Simulation summary

- RbCu2VS4 in Ama2, Dy on Cu's site, site 4b at 0.25 0.4 0.25: r2SCAN with HSE06 band edges (remark: further charges may be stable) zero phonon line (hole capture at charge 0) 1.18 eV, relaxation energy (hole capture at charge 0) 0.31 eV, mean phonon energy (hole capture at charge 0) 30 meV, emission peak if radiative (hole capture at charge 0) 0.87 eV, emission width at 300 K (hole capture at charge 0) 0.31 eV
- zincblende GeSi in F-43m, #216, W at an interstitial site (W_i): HSE zero phonon line (electron capture at charge +1) 0.73 eV, relaxation energy (electron capture at charge +1) 0.09 eV, mean phonon energy (electron capture at charge +1) 31 meV, emission peak if radiative (electron capture at charge +1) 0.64 eV, emission width at 300 K (electron capture at charge +1) 0.17 eV
- NaBa4Sb3O12 in Im-3m, #229, Sb antisite on the Na site (Sb_Na): r2SCAN with HSE06 band edges (remark: further charges may be stable) zero phonon line (electron capture at charge +3) 1.85 eV, relaxation energy (electron capture at charge +3) 0.51 eV, mean phonon energy (electron capture at charge +3) 56 meV, emission peak if radiative (electron capture at charge +3) 1.35 eV, emission width at 300 K (electron capture at charge +3) 0.45 eV
- hexagonal antiperovskite Ba3SbN, Cr at the Ba position (Cr_Ba): r2SCAN+rVV10 with HSE06 band edges (remark: further charges may be stable) zero phonon line (hole capture at charge 0) 0.78 eV
- ilmenite-type LN in R-3, #148, Nb antisite on the Li site (Nb_Li): r2SCAN with HSE06 band edges (remark: further charges may be stable) zero phonon line (hole capture at charge +3) 3.82 eV
- rhombohedral barium titanium oxide, Cu at an interstitial site (Cu_i): r2SCAN with HSE06 band edges (remark: further charges may be stable) zero phonon line (electron capture at charge +3) 2.50 eV, relaxation energy (electron capture at charge +3) 0.89 eV, emission peak if radiative (electron capture at charge +3) 1.61 eV, emission width at 300 K (electron capture at charge +3) 0.62 eV
- Ca2TiO4 in Pnma, #62, native Ti interstitial (Ti_i): r2SCAN with HSE06 band edges (remark: further charges may be stable) zero phonon line (electron capture at charge +4) 3.37 eV, relaxation energy (electron capture at charge +4) 1.03 eV, mean phonon energy (electron capture at charge +4) 69 meV, lower bound on the Huang Rhys factor (electron capture at charge +4) 15.0, classical barrier to nonradiative capture (electron capture at charge +4) 1.33 eV, emission peak if radiative (electron capture at charge +4) 2.34 eV
- GaAl2N3 in Cm, interstitial Al: r2SCAN with HSE06 band edges zero phonon line (hole capture at charge +1) 2.43 eV, relaxation energy (hole capture at charge +1) 0.91 eV, mean phonon energy (hole capture at charge +1) 64 meV, emission peak if radiative (hole capture at charge +1) 1.52 eV, emission width at 300 K (hole capture at charge +1) 0.62 eV
- Nd(SO4)(OH) in P21/c, Hf on Nd's site: r2SCAN with HSE06 band edges zero phonon line (hole capture at charge -1) 4.81 eV
- α-V2O5 in Pmmn, O vacancy, site 4e at 0.25 0.1 0.49: DD-RSH-CAM (remark: further charges may be stable) zero phonon line (hole capture at charge +1) 1.92 eV, relaxation energy (hole capture at charge +1) 0.99 eV, lower bound on the Huang Rhys factor (hole capture at charge +1) 10.5, classical barrier to nonradiative capture (hole capture at charge +1) 0.22 eV, emission peak if radiative (hole capture at charge +1) 0.93 eV
- M-LiTa3O8, W at the Ta position (W_Ta), 8f site, fractional coordinates 0.24, 0.09, 0.75: r2SCAN with HSE06 band edges zero phonon line (hole capture at charge 0) 4.17 eV, relaxation energy (hole capture at charge 0) 1.05 eV, mean phonon energy (hole capture at charge 0) 83 meV, lower bound on the Huang Rhys factor (hole capture at charge 0) 12.7, classical barrier to nonradiative capture (hole capture at charge 0) 2.32 eV, emission peak if radiative (hole capture at charge 0) 3.12 eV
- Na4CdU3N8 in R-3m, #166, Ni at the U position (Ni_U): r2SCAN with HSE06 band edges zero phonon line (hole capture at charge -4) 1.30 eV
- bixbyite indium sesquioxide in Ia-3, #206, Ba at the In position (Ba_In), site 8a: 0 0 0: r2SCAN with HSE06 band edges zero phonon line (electron capture at charge 0) 1.58 eV, relaxation energy (electron capture at charge 0) 0.87 eV, mean phonon energy (electron capture at charge 0) 50 meV, lower bound on the Huang Rhys factor (electron capture at charge 0) 17.6, classical barrier to nonradiative capture (electron capture at charge 0) 0.14 eV, emission peak if radiative (electron capture at charge 0) 0.70 eV
- 1:2 ordered perovskite barium magnesium niobate, W at the Nb position (W_Nb): r2SCAN with HSE06 band edges (remark: further charges may be stable) zero phonon line (hole capture at charge 0) 3.59 eV, relaxation energy (hole capture at charge 0) 0.87 eV, mean phonon energy (hole capture at charge 0) 79 meV, lower bound on the Huang Rhys factor (hole capture at charge 0) 10.9, classical barrier to nonradiative capture (hole capture at charge 0) 2.15 eV, emission peak if radiative (hole capture at charge 0) 2.73 eV
- hafnium titanate (HfTiO4) in P-1, #2, vanadium at the Hf position: r2SCAN with HSE06 band edges (remark: further charges may be stable) zero phonon line (hole capture at charge 0) 2.52 eV, relaxation energy (hole capture at charge 0) 0.97 eV, mean phonon energy (hole capture at charge 0) 64 meV, lower bound on the Huang Rhys factor (hole capture at charge 0) 15.1, classical barrier to nonradiative capture (hole capture at charge 0) 0.62 eV, emission peak if radiative (hole capture at charge 0) 1.55 eV
- hexagonal lanthanum(III) oxide in P-3m1, #164, W at the La position (W_La): r2SCAN with HSE06 band edges (remark: further charges may be stable) zero phonon line (hole capture at charge +2) 3.40 eV, relaxation energy (hole capture at charge +2) 1.06 eV, mean phonon energy (hole capture at charge +2) 65 meV, lower bound on the Huang Rhys factor (hole capture at charge +2) 16.2, classical barrier to nonradiative capture (hole capture at charge +2) 1.29 eV, emission peak if radiative (hole capture at charge +2) 2.34 eV
- stannite Cu2HgSiTe4 in I-42m, #121, Cu antisite on the Si site (Cu_Si): HSE (remark: further charges may be stable) zero phonon line (hole capture at charge -2) 0.48 eV, relaxation energy (hole capture at charge -2) 0.05 eV, emission peak if radiative (hole capture at charge -2) 0.43 eV, emission width at 300 K (hole capture at charge -2) 0.12 eV
- Sr2InNbO6 in P2_1/c, #14, W at the Nb position (W_Nb): r2SCAN with HSE06 band edges zero phonon line (hole capture at charge 0) 4.21 eV, relaxation energy (hole capture at charge 0) 0.99 eV, mean phonon energy (hole capture at charge 0) 81 meV, emission peak if radiative (hole capture at charge 0) 3.22 eV, emission width at 300 K (hole capture at charge 0) 0.70 eV
- theta-aluminium oxide, vanadium at the Al position, Wyckoff position 4i (0.34, 0, 0.18): r2SCAN with HSE06 band edges (remark: further charges may be stable) zero phonon line (electron capture at charge +1) 3.99 eV, relaxation energy (electron capture at charge +1) 1.09 eV, mean phonon energy (electron capture at charge +1) 96 meV, emission peak if radiative (electron capture at charge +1) 2.89 eV, emission width at 300 K (electron capture at charge +1) 0.78 eV
- C13H20N2O in P-1, F on O's site: r2SCAN+rVV10 with HSE06 band edges zero phonon line (electron capture at charge +1) 3.46 eV, relaxation energy (electron capture at charge +1) 1.02 eV, mean phonon energy (electron capture at charge +1) 113 meV, classical barrier to nonradiative capture (electron capture at charge +1) 1.45 eV, emission peak if radiative (electron capture at charge +1) 2.44 eV, emission width at 300 K (electron capture at charge +1) 0.81 eV
- tetragonal potassium tetrahydroborate, native B interstitial (B_i): r2SCAN with HSE06 band edges (remark: further charges may be stable) zero phonon line (hole capture at charge 0) 4.04 eV, relaxation energy (hole capture at charge 0) 3.05 eV
- MgCd7Te8 in F-43m, #216, native Cd interstitial (Cd_i): r2SCAN+rVV10 with HSE06 band edges (remark: further charges may be stable) zero phonon line (hole capture at charge 0) 1.35 eV, relaxation energy (hole capture at charge 0) 0.17 eV, mean phonon energy (hole capture at charge 0) 17 meV, emission peak if radiative (hole capture at charge 0) 1.18 eV, emission width at 300 K (hole capture at charge 0) 0.23 eV
- Sc6WO12 in R-3, #148, W antisite on the Sc site (W_Sc): r2SCAN with HSE06 band edges zero phonon line (hole capture at charge +2) 3.48 eV, relaxation energy (hole capture at charge +2) 0.91 eV, mean phonon energy (hole capture at charge +2) 78 meV, lower bound on the Huang Rhys factor (hole capture at charge +2) 11.7, classical barrier to nonradiative capture (hole capture at charge +2) 1.81 eV, emission peak if radiative (hole capture at charge +2) 2.57 eV
- HfSnSi2O7 in C2, #5, Nb at the Hf position (Nb_Hf): r2SCAN with HSE06 band edges zero phonon line (hole capture at charge 0) 2.27 eV, relaxation energy (hole capture at charge 0) 1.15 eV, mean phonon energy (hole capture at charge 0) 76 meV, classical barrier to nonradiative capture (hole capture at charge 0) 0.27 eV, emission peak if radiative (hole capture at charge 0) 1.12 eV, emission width at 300 K (hole capture at charge 0) 0.73 eV
- Sr4RhTaO8 in Cmmm, #65, W at the Ta position (W_Ta): r2SCAN with HSE06 band edges zero phonon line (hole capture at charge 0) 2.58 eV, relaxation energy (hole capture at charge 0) 0.73 eV, mean phonon energy (hole capture at charge 0) 63 meV, lower bound on the Huang Rhys factor (hole capture at charge 0) 11.6, classical barrier to nonradiative capture (hole capture at charge 0) 1.18 eV, emission peak if radiative (hole capture at charge 0) 1.85 eV
- Bi4V2O11 in P-1, #2, vanadium antisite on the Bi site, Wyckoff position 2i (0.26, 0.09, 0.35): r2SCAN with HSE06 band edges (remark: further charges may be stable) zero phonon line (hole capture at charge +1) 2.43 eV, relaxation energy (hole capture at charge +1) 0.79 eV, mean phonon energy (hole capture at charge +1) 61 meV, lower bound on the Huang Rhys factor (hole capture at charge +1) 12.9, classical barrier to nonradiative capture (hole capture at charge +1) 0.84 eV, emission peak if radiative (hole capture at charge +1) 1.63 eV
- Al4Sb3As in P-43m, #215, As antisite on the Al site (As_Al): DD-RSH-CAM zero phonon line (electron capture at charge +1) 0.77 eV, relaxation energy (electron capture at charge +1) 0.12 eV, mean phonon energy (electron capture at charge +1) 27 meV, emission peak if radiative (electron capture at charge +1) 0.64 eV, emission width at 300 K (electron capture at charge +1) 0.20 eV
- Bi7Nb3O18 in P1, #1, Cr at the Nb position (Cr_Nb), site 1a: 0.83 0.64 0.79: r2SCAN with HSE06 band edges zero phonon line (electron capture at charge -1) 1.64 eV
- TeSeO4 in Cc, #9, Nb at the Te position (Nb_Te): r2SCAN with HSE06 band edges zero phonon line (hole capture at charge -3) 2.38 eV, relaxation energy (hole capture at charge -3) 0.66 eV, mean phonon energy (hole capture at charge -3) 51 meV, emission peak if radiative (hole capture at charge -3) 1.72 eV, emission width at 300 K (hole capture at charge -3) 0.50 eV
- R-niobia, Ti at the Nb position (Ti_Nb): r2SCAN with HSE06 band edges (remark: further charges may be stable) zero phonon line (electron capture at charge 0) 2.75 eV, relaxation energy (electron capture at charge 0) 1.36 eV, mean phonon energy (electron capture at charge 0) 62 meV, lower bound on the Huang Rhys factor (electron capture at charge 0) 22.0, classical barrier to nonradiative capture (electron capture at charge 0) 0.35 eV, emission peak if radiative (electron capture at charge 0) 1.39 eV
- CsNb4Br11 in Pmma, O on Br's site, site 4j at 0.09 0.5 0.22: r2SCAN+rVV10 with HSE06 band edges zero phonon line (hole capture at charge -1) 0.75 eV
- Mg2NF in I4_1/amd, #141, C at the N position (C_N): r2SCAN with HSE06 band edges (remark: further charges may be stable) zero phonon line (electron capture at charge 0) 1.81 eV, relaxation energy (electron capture at charge 0) 0.89 eV, mean phonon energy (electron capture at charge 0) 62 meV, lower bound on the Huang Rhys factor (electron capture at charge 0) 14.4, classical barrier to nonradiative capture (electron capture at charge 0) 0.24 eV, emission peak if radiative (electron capture at charge 0) 0.92 eV